First-principles data

r2SCAN+rVV10 gives anatase TiO2 co-doped with 3 Ta and 1 Li on Ti sites per 16 formula units (lowest-energy configuration found, zero stress, space group Pmm2, ideal anatase axes a ≤ b) (remark: this method missed its lab check) a soft-mode frequency (E ∥ a) of 251 cm-1, a soft phonon frequency for polarization along b of 49 cm-1, a polar soft-mode frequency ω_SM along c of 278 cm-1, a relative contribution of the soft mode to the lattice dielectric constant along a of 0.42, a soft-mode share of the b-axis lattice permittivity of 0.18 and a soft-mode fraction of the ionic dielectric constant along c of 0.17.
PBEsol gives layered perovskite Sr5Ti4O13 (Ruddlesden-Popper) with 2 La and 2 Na in place of Sr for every 2 formula units (lowest arrangement found, stress-free, space group Cc, the ideal Ruddlesden-Popper cell's axes a ≤ b) (remark: the same calculation in r2SCAN+rVV10 missed its lab check; the cell is polar, so this may be a frozen ferroelectric's response; its symmetry isn't settled) a soft-mode frequency (E ∥ a) of 5 cm-1, a soft phonon frequency for polarization along b of 5 cm-1, a polar soft-mode frequency ω_SM along c of 372 cm-1, a relative contribution of the soft mode to the lattice dielectric constant along a of 0.12, a soft-mode share of the b-axis lattice permittivity of 0.12 and a soft-mode fraction of the ionic dielectric constant along c of 0.24.
PBEsol gives perovskite BaZrO3 with 1 Ga for Zr and 1 Ta for Zr in 8 formula units (lowest arrangement found, stress-free, space group P4/m, pseudocubic axes a ≤ b ≤ c) (remark: the same calculation in r2SCAN+rVV10 missed its lab check) a soft-mode frequency (E ∥ a) of 107 cm-1, a soft phonon frequency for polarization along b of 107 cm-1, a polar soft-mode frequency ω_SM along c of 116 cm-1, a relative contribution of the soft mode to the lattice dielectric constant along a of 0.11, a soft-mode share of the b-axis lattice permittivity of 0.11 and a soft-mode fraction of the ionic dielectric constant along c of 0.56.
LDA gives a (001) superlattice of perovskite SrTiO3 and CaTiO3 (1 and 3 cation planes in turn, stress-free, space group Pmc21, pseudocubic axes a ≤ b) (remark: the same calculation in r2SCAN+rVV10 missed its lab check; the cell is polar, so this may be a frozen ferroelectric's response; omits the quantum motion that keeps real SrTiO3 non-polar) a soft-mode frequency (E ∥ a) of 60 cm-1, a soft phonon frequency for polarization along b of 60 cm-1, a polar soft-mode frequency ω_SM along c of 105 cm-1, a relative contribution of the soft mode to the lattice dielectric constant along a of 0.42, a soft-mode share of the b-axis lattice permittivity of 0.42 and a soft-mode fraction of the ionic dielectric constant along c of 0.67.